formula  space group  functional  remark  formation energy referenced to the P63mc phases of CdS and MgS [meV per atom]
Mg2CdS3  Cmc21  rev-vdW-DF2  doubtful: it includes the strain energy of another functional's geometry  0.289